Computed values

Rh₄TiZr₃ (110) in P4/mmm, #123, film thickness 4.4 Å
functional: PET-OMAD-S (machine-learned potential)
surface formation energy: 1.55 J m-2

In₂Pd in Fddd, #70
functional: MACE-MPA-0 (machine-learned potential)
lowest zone-center optical phonon frequency (negative if imaginary): 42.46 cm^-1

InS₂Sb₃Te₄ in P1, #1, neutral missing Sb atom (site 2 of 3), 30-atom supercell, referenced to the pure elements
functional: PET-MAD-S 1.6+D3(BJ) (machine-learned potential)
E_form: 1.36 eV

TaW₄Zr in P6₃mc, #186
functional: PET-OMat-S (machine-learned potential)
bulk elastic modulus: 217 GPa

Al₆FeSi₂ (101̄0) in P6̄2m, #189, film thickness 5.8 Å
functional: DFT-HSE06
calculated VBM–CBM gap: 0.00 eV

La₅SiTe₄ in I4/m, #87, Y incorporated on the La sublattice (next to 2 Si and 4 Te), site fraction 1/20
functional: DFT-HSE06
electronic density of states near the Fermi level (within about 0.4 eV): 0.441 states/eV per atom

AuPdTi₆ in Pm3̄, #200, neutral missing Ti atom, 32-atom supercell, referenced to the pure elements
functional: DFT-PBEsol
E_form: 2.49 eV

AgCuF6 in R-3, (11-20) surface, 13.1 Å film
functional: DFT-PBEsol
surface formation energy: 0.49 J m-2

S₄TeZr in P2/m, #10, 2D slab, 4 monolayers
functional: EV93
remark: doubtful
electron effective mass: 0.56 m0

Al₂V₅ (100) in C2/m, #12, film thickness 9.1 Å
functional: DFT-r2SCAN
electron work function: 3.91 eV

Al₃MoN₆W₂ in P3m1, #156, Ru incorporated on the Mo sublattice, site fraction 1/4
functional: DFT-HSE06
remark: doubtful: the cells may differ in a second way, such as a distortion that only some of them made, so their differences needn't come from the stated change
electronic density of states near the Fermi level (within about 0.4 eV): 0.131 states/eV per atom
spin polarization around the Fermi energy: -5.77 %
total spin magnetic moment of the cell: 3.207 μ_B
maximum site-projected spin moment: 0.451 μ_B

CuO₃Si in Pmma, #51
functional: DSH
remark: not the ground state
calculated occupied-unoccupied gap: 6.437 eV
maximum site-projected spin moment: 0.881 μ_B

GaNi₂Zr, (110)-oriented film, around 8 angstroms thick, outermost gallium swapped out for germanium
functional: DFT-PBEsol
electron work function: 3.80 eV

AlCu₆Mg in P6̄m2, #187, neutral C interstitial, 24-atom supercell, referenced to the pure elements
functional: WC
remark: doubtful: it includes the strain energy of another functional's geometry
E_form: 2.41 eV

Ga₂In₅P₃Sb₄ in Cm, #8, Si incorporated on the In sublattice (site 3 of 5), site fraction 1/15
functional: DFT (LDA)
remark: doubtful: it includes the strain energy of another functional's geometry
substitution energy: 0.66 eV

AgF₆FeK in C2, #5, neutral missing F atom (site 3 of 3), 27-site supercell
functional: DFT-HSE06
remark: doubtful: the cells may be in different spin or electronic states, so their differences needn't come from the stated change
calculated largest gap near EF: 1.822 eV
calculated occupied-unoccupied gap: 1.822 eV
total spin magnetic moment of the cell: 15 μ_B

AgNiPt₄ (110) in P4/mmm, #123, film thickness 7.8 Å
functional: DFT-HSE06
remark: doubtful
electron work function: 5.15 eV

Cd3Ga2HfO8 in Cm, neutral O vacancy (site 4 of 8), 28-atom cell, from the pure elements
functional: DFT-r2SCAN
E_form: 2.56 eV

Zn2Sn2PBi3 in C2
functional: PET-OMAD-S (machine-learned potential)
GH: 17.26 GPa
polycrystalline Young's modulus (Hill): 45.79 GPa
maximum zone-centre vibrational frequency of the computational cell: 326.3 cm^-1
Poisson's ratio (Voigt–Reuss–Hill average): 0.327
longitudinal sound speed in the polycrystalline material: 3.095 km s⁻¹
transverse sound velocity vt of the polycrystalline aggregate: 1.571 km s⁻¹

KAgSe in P4/nmm, (100) surface, 8.9 Å film
functional: DFT-PBEsol
electron affinity: 2.85 eV

AgCa₂Ga₃Ge₄ in C222, #21, Li incorporated on the Ga sublattice (4-fold site), site fraction 1/9
functional: DFT-PBEsol
mean dopant–neighbour distance over the 4 closest atoms: 2.618 angstrom
relative change in mean atomic volume: -1.143 %

F₂Fe, (001)-oriented film, around 10 angstroms thick, outermost fluorine swapped out for hydrogen
functional: DFT-PBEsol
net magnetic moment μ: 1.28 μ_B/atom

Ga₂IrSr₂ in C2/m, #12, neutral interstitial Ga, 30-atom supercell, referenced to the pure elements
functional: DFT-PBEsol
E_form: 0.51 eV

anatase O₂Ti (101), film thickness 10.5 Å
functional: r2SCAN+D3(BJ)-ATM
electron affinity: 4.89 eV
observed: O2Ti (anatase, I41/amd): electron affinity = 3.9 eV

AsCd₂Ge₂P₃ in C2, #5
functional: DFT-r2SCAN
unit cell dimension a: 12.36 angstrom
length of lattice vector b: 5.795 angstrom
c lattice constant: 5.836 angstrom
calculated density: 4.826 g/cm^3
average nearest-neighbor distance ⟨dNN⟩: 2.405 angstrom
conventional unit-cell parameter β: 117.7 deg

two-layer pseudowollastonite (CaO₃Si), Ga incorporated on the Si sublattice (site 1 of 2), site fraction 1/6
functional: DFT-r2SCAN
total spin magnetic moment of the cell: 1 μ_B
maximum site-projected spin moment: 0.251 μ_B

Ge₂NbV₂Zr in P4mm, #99, Hf incorporated on the Nb sublattice, site fraction 1/4
functional: PBEsol+DMFT
largest lasting magnetic moment of any d shell in the paramagnetic regime: 0.166 μ_B
maximum equal-time d-shell moment: 1.842 μ_B

In2AlBSb4 in Pmm2, Ga substituting for In, 1 in 8
functional: DFT-r2SCAN
unit cell dimension a: 4.283 angstrom
length of lattice vector b: 8.609 angstrom
c lattice constant: 6.204 angstrom
mean dopant–neighbour distance over the 4 closest atoms: 2.654 angstrom
relative change in mean atomic volume: -1.317 %

Pt₂SSe₃ in P2₁/m, #11, 2D slab, layer number N = 1
functional: r2SCAN+SOC
calculated direct band gap: 1.609 eV

Pt₃S₃Se₅Ti in Cm, #8, neutral S antisite on the Se site (site 2 of 5), 24-site supercell
functional: r2SCAN+D3(BJ)
calculated largest gap near EF: 0.296 eV
calculated occupied-unoccupied gap: 0.296 eV

Cu₃Ga₂Y in Cmmm, #65, Ag incorporated on the Cu sublattice (8-fold site), site fraction 1/18
functional: DFT-r2SCAN
unit cell dimension a: 5.186 angstrom
length of lattice vector b: 8.820 angstrom
c lattice constant: 4.106 angstrom
mean dopant–neighbour distance over the 8 closest atoms: 2.615 angstrom
relative change in mean atomic volume: 1.276 %

MgPd9Zn2 in P4/mmm
functional: DFT-r2SCAN
electronic density of states near the Fermi level (within about 0.4 eV): 0.812 states/eV per atom